When interstitial O2 in a-InGaZnO with In:Ga:Zn = 4:2:3 (at a site beside a void where it rests at charge 0 as a triplet O2 molecule, with O bonded to no metal, and O bonded to In at 2.59 Å, Fermi level at the conduction band minimum, against O2 gas) is calculated with HSE06 (relaxed in HSE06) (remark: a learned potential made the glass; not checked against measurements, and a related check on crystals missed; without dispersion; one site in one model), the formation energy (charge 0) is 1.09 eV and the formation energy (charge -2) is -0.21 eV.
We ran r²SCAN on wurtzite AlN with B on 16.7% of the cation sites, with the dopants filling whole columns along c (stress-free, Al40B8N48 cell) (remark: not checked against measurements) and found that its lattice constant a is 3.025 Å and its lattice constant c is 4.827 Å.
When the band of the antisymmetric Si-C stretch of C bonded to four Si (mixed with the motion of the slab's own bonds; twist of SiH2 bonded to C and Si; one mode per cell) at the reacting site after the step Si2H6(g) → Si2H5* + H* (at the two atoms of one dimer (bare Si and bare C)) on clean Si(001)-(2×1) surface (2.4 nm² cell) is calculated with PBEsol (remark: not checked against measurements; the product may have lower forms; less sure, as it couples to atoms that were held), the infrared intensity (per cell, field normal to the surface) is 0.0 km/mol.
We ran ωB97X-D3(BJ) on the transition state of the gas-phase reaction SiCl(CH3)3 + Si(CH3)(OSiH3)3 → Si(CH3)4 + SiCl(OSiH3)3 (singlet path, step 1 of 2; second reactant: a molecular model of a methyl; surface modeled: a low-k organosilicate) (remark: another of the model's groups binds in the highest saddle, which may lie too low) and found that its Si-Cl distance (bond that the reaction breaks) is 2.75 Å, its Si-Cl Mayer bond order (bond that the reaction breaks) is 0.35, its Si-C distance (bond that the reaction breaks) is 1.88 Å, its Si-C Mayer bond order (bond that the reaction breaks) is 1.00, its Si-C distance (bond that the reaction forms) is 2.36 Å and its Si-C Mayer bond order (bond that the reaction forms) is 0.43.
We ran transition-state theory on optB88-vdW//r2SCAN+rVV10 on the reaction C4H4N* + H2 → pyrrole + H* at a full inhibitor layer of pyrrole (bound by pyrrole → C4H4N* + ½ H2; 4.0 per nm²) on clean Cu(111) surface (1.48 nm² cell, gas at 10 Pa) (remark: r2SCAN+rVV10 missed its lab check on layers' densities and losses; the loss may only thin the layer) and found that its log10 of the net rate per site in s⁻¹, ignoring competing reactions (150 °C) is -7.7, its log10 of the net rate per site in s⁻¹, ignoring competing reactions (250 °C) is -5.7, its log10 of the net rate per site in s⁻¹, ignoring competing reactions (350 °C) is -4.4 and its log10 of the net rate per site in s⁻¹, ignoring competing reactions (450 °C) is -3.4.
We ran HSE06-D3(BJ)//r2SCAN+rVV10 on the reaction OH* + aniline → NHPh* + H2O on methylated a-SiO2 (SiOCH model) with 2.8 Si-CH3 and 1.4 OH per nm² (1.45 nm² cell) (remark: not checked against measurements; one patch of a glass that a learned potential made; the slab may have a lower form) and found that its reaction energy (from the separated reactants to the adsorbed products) is -0.34 eV, its reaction energy (from the separated reactants to the separated products) is 0.08 eV and its desorption energy of the gaseous product is 0.42 eV.
When planar-constrained hexagonal h-Al0.75Sc0.25N with 2.08% of the cations replaced by Zn and 2.08% by Si (stress-free, one quasi-random Al34Sc12SiZnN48 cell) is calculated with r2SCAN+rVV10, the effective coordination number of Si is 4.4, the mean bond length of Si is 1.843 Å, the effective coordination number of N is 4.5 and the mean bond length of N is 1.993 Å.
We ran HSE06 on Al migration by the vacancy mechanism in wurtzite GaN (P63mc) (path: the lowest for long-range travel within one plane, on Ga's site, paired with a vacancy of Ga, charge -3) (remark: not checked against measurements) and found that its migration barrier is 2.31 eV.
We ran PBEsol on HSE06 geometries on the model's 55 O atoms bonded to three Al in the amorphous Al2O3 in a stack of amorphous Al2O3 on the (-201) surface of β-Ga2O3 (remark: atoms' shifts narrowly missed their lab check; one small model of the interface; the glass has partly ordered; includes this model's interface dipole) and found that its mean initial-state O 1s binding-energy shift (relative to the mean line inside the β-Ga2O3) is -0.75 eV, its lowest initial-state O 1s binding-energy shift (relative to the mean line inside the β-Ga2O3) is -1.93 eV and its highest initial-state O 1s binding-energy shift (relative to the mean line inside the β-Ga2O3) is 0.13 eV.
We ran transition-state theory on optB88-vdW//r2SCAN+rVV10 on the reaction TaCl5 → TaCl4* + Cl* at a full inhibitor layer of aniline (bound by aniline → C6H6N* + ½ H2; 2.6 per nm²) on clean Mo(110) surface (1.54 nm² cell, gas at 10 Pa) (remark: not checked against measurements; an unconfirmed saddle; the inhibitors move aside, over an unknown barrier; the product can fall back, so it assumes a further step that takes 1 s; with estimated vibrations) and found that its log10 of the net rate per site in s⁻¹, ignoring competing reactions (250 °C) is -10.1, its log10 of the net rate per site in s⁻¹, ignoring competing reactions (400 °C) is -10.9 and its log10 of the net rate per site in s⁻¹, ignoring competing reactions (550 °C) is -11.4.
We ran ωB97M(2)//PBE0-D3(BJ) on the gas-phase reaction W(NEtMe)6 → WH(NEtMe)5 + MeN=CHMe (remark: not checked against measurements) and found that its reaction enthalpy at 298 K is 128.8 kJ/mol.
We ran PBE0-D3(BJ)//ωB97X-D3(BJ) on the gas-phase dissociative electron attachment e⁻ + NbOBr3 → NbOBr2 + Br⁻ (remark: not checked against measurements) and found that its thermochemical threshold energy at 0 K is 0.55 eV.
When an O atom (bonded to 1 In and 3 Zn; 2.93 Å from the defect) at an O vacancy holding one H (charge +1; as H on metal; the missing O was bonded to 1 In and 3 Zn; nearest metals Zn at 1.9 Å, In at 1.9 Å, Zn at 2.1 Å, Zn at 2.6 Å and Zn at 3.3 Å) in amorphous oxide of In and Zn in the atomic ratio 1:1 is calculated with r²SCAN (remark: not checked against measurements; a learned potential made the glass; without the cell's charged background, about 0.2 eV higher per unit of positive charge; with the core hole its sign may differ), the initial-state O 1s binding-energy shift (relative to its element's mean in the defect-free film) is -0.06 eV and the initial-state O 1s binding-energy shift (relative to the same atom without the defect) is -0.12 eV.
We ran CCSD(T)//ωB97X-D3(BJ) on the gas-phase dissociative ionization e⁻ + Mg(NMe2)(OH) → Mg(NMe2)⁺ + OH + 2 e⁻ (remark: not checked against measurements; a ground state's spin is unsure) and found that its thermochemical threshold energy at 0 K is 11.74 eV.
When the reaction CHCCH* → CHCC* + H* on N-terminated ε-TaN(10-11) is calculated with rev-vdW-DF2, the C-H distance in the transition state (breaking bond) is 1.63 Å, the magnitude of the transition state's imaginary frequency (rigid slab) is 776 cm-1, the net Bader charge on the adsorbate in the transition state is -1.54 e and the zero-point correction to the forward barrier is -0.18 eV.
We ran r²SCAN on an O atom (bonded to 3 In and 1 Zn at 1.98 to 2.44 Å) in a-InGaZnO (In:Ga:Zn = 5:1:3) (defect-free, quenched sample 2) (remark: such values missed their lab check; a learned potential made the glass) and found that its quadrupole coupling C_Q of ¹⁷O is 3.70 MHz and its field-gradient asymmetry η is 0.82.